DFT results

We ran evGW0 on CaSO4 (P6222) and found that its computed energy band gap is 9.8 eV. When AgHgI3 (Cc) is calculated with HSE, the computed energy band gap is 2.2 eV. We ran HSE on LuBiCl6 (P312) and found that its computed energy band gap is 5.1 eV. We ran r2SCAN+rVV10 on InBr2 (I41/a) and found that its computed energy band gap is 2.2 eV. When Mn3PtZn (P212121) is calculated with r²SCAN, the computed energy band gap is 0.0 eV. When CdGaAlTe4 (I-4) is calculated with HSE, the computed energy band gap is 2.2 eV. When SrGe2O5 (Pbam) is calculated with HSE, the computed energy band gap is 4.2 eV. We ran DD-r2SCANH with spin-orbit coupling on I-AuBr and found that its computed energy band gap is 2.7 eV. When SrCu2O2 (I41/amd) is calculated with DD-r2SCANH with spin-orbit coupling, the computed energy band gap is 3.5 eV. In experiments on it, the band gap is 3.2 eV (p-type). When SiO2 (I-4m2) is calculated with r²SCAN, the computed energy band gap is 6.6 eV. In experiments on SiO2 (phase not stated), the band gap is 9.0 eV (300 K). When CaPdSn2 (Cmcm) is calculated with GGA-PBE, the computed energy band gap is 0.0 eV. When Li2MnN2 (P-4m2) is calculated with r²SCAN, the computed energy band gap is 0.0 eV.